Q: What does RPBE + harmonic transition-state theory on rescaled r2SCAN geometries and vibrations give for an added helium atom in amorphous MoN (averaged over cells, tunneling neglected) (remark: not checked against measurements; an unconverged hop may be higher; the chain of hops may not join up in DFT; a lower path may have been missed; for H in metallic glasses such barriers are mostly above the measured ones; a learned potential made the glass; may be off by several orders of magnitude)?
A: The log10 diff. coeff. (m²/s) at 25 °C is -54.7, the log10 diff. coeff. (m²/s) at 100 °C is -45.0 and the log10 diff. coeff. (m²/s) at 400 °C is -27.9.

Task: estimate the RPBE + harmonic transition-state theory on rescaled r2SCAN geometries and vibrations result for an extra He atom in amorphous Ti37Al27C36 (mean over cells, no tunneling) (remark: not checked against measurements; a site's energy may be too low, if the glass itself settled; a cell of the glass isn't fully settled; the settled glass's own saddles weren't calculated, which makes the barrier unsure; a most stable site has a host atom moved to another place, and a lower one may have been missed; for H in metallic glasses such barriers are mostly above the measured ones; a learned potential made the glass; may be off by several orders of magnitude).
Answer: log10 diff. coeff. (m²/s) at 25 °C -28.6, log10 diff. coeff. (m²/s) at 100 °C -24.1 and log10 diff. coeff. (m²/s) at 400 °C -16.3

Task: estimate the r2SCAN + harmonic transition-state theory result for P migration by the interstitial mechanism in NbAl3 in I4/mmm (in the slowest direction, along [001]) (remark: not checked against measurements; most of the impurity would be trapped at vacancies, so a measured diffusivity would be lower).
Answer: common logarithm of the diffusion constant in m² s⁻¹ at 100 °C -17.0, common logarithm of the diffusion constant in m² s⁻¹ at 400 °C -12.0, common logarithm of the diffusion constant in m² s⁻¹ at 800 °C -9.8, Arrhenius activation energy E<sub>a</sub> of diffusion at 400 °C 0.81 eV and log₁₀ of the diffusivity prefactor in m²/s at 400 °C -5.9

Q: What does RPBE + harmonic transition-state theory on rescaled r2SCAN geometries and vibrations give for Ar diffusing interstitially in orthorhombic ZrSi<sub>2</sub> in Cmcm, No. 63 (ground state Ar_Si with the Si atom pushed out, slow axis [010]) (remark: not checked against measurements; the small cell strains the saddle, raising its energy; one saddle of the network is mostly a move of host atoms, with an assumed prefactor; most of the impurity would be trapped at vacancies, so a measured diffusivity would be lower; reaching this path from the most stable site may cost more)?
A: The common logarithm of the diffusion constant in m² s⁻¹ at 100 °C is -54.7, the common logarithm of the diffusion constant in m² s⁻¹ at 400 °C is -33.3, the common logarithm of the diffusion constant in m² s⁻¹ at 800 °C is -23.3, the Arrhenius activation energy E<sub>a</sub> of diffusion at 400 °C is 3.56 eV and the log₁₀ of the diffusivity prefactor in m²/s at 400 °C is -6.6.

Q: What does r2SCAN+rVV10 + harmonic transition-state theory on rescaled r2SCAN geometries and vibrations give for Cl diffusing interstitially in hexagonal WC in P-6m2, No. 187 (ground state Cl on an C site with that C atom ejected, along the fastest direction, nearly isotropic) (remark: not checked against measurements; the small cell strains the interstitial, raising its energy; the small cell strains the saddle, raising its energy; a lower path may have been missed; most of the impurity would be trapped at vacancies, so a measured diffusivity would be lower)?
A: The common logarithm of the diffusion constant in m² s⁻¹ at 100 °C is -72.9, the common logarithm of the diffusion constant in m² s⁻¹ at 400 °C is -43.4, the common logarithm of the diffusion constant in m² s⁻¹ at 800 °C is -29.7, the Arrhenius activation energy E<sub>a</sub> of diffusion at 400 °C is 4.90 eV and the log₁₀ of the diffusivity prefactor in m²/s at 400 °C is -6.7.

Task: estimate the r2SCAN + harmonic transition-state theory result for I migration by the interstitial mechanism in IrO2 in P42/mnm (in the slowest direction, within the (001) plane) (remark: not checked against measurements; the small cell strains the interstitial, raising its energy; in at least one functional the barrier is too small to resolve; most of the impurity would be trapped at vacancies, so a measured diffusivity would be lower; reaching this path from the most stable site may cost more).
Answer: common logarithm of the diffusion constant in m² s⁻¹ at 100 °C -29.1, common logarithm of the diffusion constant in m² s⁻¹ at 400 °C -19.0, common logarithm of the diffusion constant in m² s⁻¹ at 800 °C -14.3, Arrhenius activation energy E<sub>a</sub> of diffusion at 400 °C 1.67 eV and log₁₀ of the diffusivity prefactor in m²/s at 400 °C -6.5

Q: What does RPBE + harmonic transition-state theory on rescaled r2SCAN geometries and vibrations give for H diffusing interstitially in hexagonal HfB<sub>2</sub> in P6/mmm, No. 191 (tunnelling ignored, direction of most rapid transport, along the (001) planes) (remark: not checked against measurements)?
A: The common logarithm of the diffusion constant in m² s⁻¹ at 100 °C is -14.0, the common logarithm of the diffusion constant in m² s⁻¹ at 400 °C is -10.8, the common logarithm of the diffusion constant in m² s⁻¹ at 800 °C is -9.3, the Arrhenius activation energy E<sub>a</sub> of diffusion at 400 °C is 0.53 eV and the log₁₀ of the diffusivity prefactor in m²/s at 400 °C is -6.8.

Task: estimate the RPBE + harmonic transition-state theory on rescaled r2SCAN geometries and vibrations result for P migration by the interstitial mechanism in Ni3Al in Pm-3m (on the way P takes a site of Ni and pushes that atom out) (remark: not checked against measurements; run without spin, though r2SCAN would give the crystal moments; most of the impurity would be trapped at vacancies, so a measured diffusivity would be lower).
Answer: common logarithm of the diffusion constant in m² s⁻¹ at 100 °C -27.1, common logarithm of the diffusion constant in m² s⁻¹ at 400 °C -17.5, common logarithm of the diffusion constant in m² s⁻¹ at 800 °C -13.0, Arrhenius activation energy E<sub>a</sub> of diffusion at 400 °C 1.60 eV and log₁₀ of the diffusivity prefactor in m²/s at 400 °C -5.5

Q: What does r2SCAN+rVV10 + harmonic transition-state theory on rescaled r2SCAN geometries and vibrations give for Br diffusing interstitially in cubic Mo<sub>3</sub>Si in Pm-3n, No. 223 (remark: not checked against measurements; the small cell strains the interstitial, raising its energy; the small cell strains the saddle, raising its energy; most of the impurity would be trapped at vacancies, so a measured diffusivity would be lower)?
A: The common logarithm of the diffusion constant in m² s⁻¹ at 100 °C is -8.6, the common logarithm of the diffusion constant in m² s⁻¹ at 400 °C is -7.9, the common logarithm of the diffusion constant in m² s⁻¹ at 800 °C is -7.6, the Arrhenius activation energy E<sub>a</sub> of diffusion at 400 °C is 0.12 eV and the log₁₀ of the diffusivity prefactor in m²/s at 400 °C is -7.0.

Task: estimate the RPBE + harmonic transition-state theory on rescaled r2SCAN geometries and vibrations result for Br diffusing interstitially in cubic CoSi in P2<sub>1</sub>3, No. 198 (via a kick-out step in which Br replaces a lattice Co atom) (remark: not checked against measurements; the small cell strains the interstitial, raising its energy; the small cell strains the saddle, raising its energy; one saddle of the network is mostly a move of host atoms, with an assumed prefactor; an unconverged hop may be higher; most of the impurity would be trapped at vacancies, so a measured diffusivity would be lower).
Answer: common logarithm of the diffusion constant in m² s⁻¹ at 100 °C -20.1, common logarithm of the diffusion constant in m² s⁻¹ at 400 °C -14.4, common logarithm of the diffusion constant in m² s⁻¹ at 800 °C -11.8, Arrhenius activation energy E<sub>a</sub> of diffusion at 400 °C 0.94 eV and log₁₀ of the diffusivity prefactor in m²/s at 400 °C -7.4

Task: estimate the r2SCAN + harmonic transition-state theory result for Cl diffusing interstitially in orthorhombic TiSi<sub>2</sub> in Cmcm, No. 63 (Cl kicks out Si and occupies its site during migration, slowest axis ∥ [010]) (remark: not checked against measurements; one hop wasn't confirmed by a DFT saddle, so a barrier may be higher; most of the impurity would be trapped at vacancies, so a measured diffusivity would be lower; reaching this path from the most stable site may cost more).
Answer: common logarithm of the diffusion constant in m² s⁻¹ at 100 °C -25.0, common logarithm of the diffusion constant in m² s⁻¹ at 400 °C -16.3, common logarithm of the diffusion constant in m² s⁻¹ at 800 °C -12.3, Arrhenius activation energy E<sub>a</sub> of diffusion at 400 °C 1.44 eV and log₁₀ of the diffusivity prefactor in m²/s at 400 °C -5.6

Task: estimate the r2SCAN + harmonic transition-state theory result for Cl diffusing interstitially in tetragonal AlTi in P4/mmm, No. 123 (parallel to [001], where diffusion is fastest) (remark: not checked against measurements; run without spin, though r2SCAN would give the crystal moments; most of the impurity would be trapped at vacancies, so a measured diffusivity would be lower).
Answer: common logarithm of the diffusion constant in m² s⁻¹ at 100 °C -28.7, common logarithm of the diffusion constant in m² s⁻¹ at 400 °C -18.4, common logarithm of the diffusion constant in m² s⁻¹ at 800 °C -13.6, Arrhenius activation energy E<sub>a</sub> of diffusion at 400 °C 1.71 eV and log₁₀ of the diffusivity prefactor in m²/s at 400 °C -5.6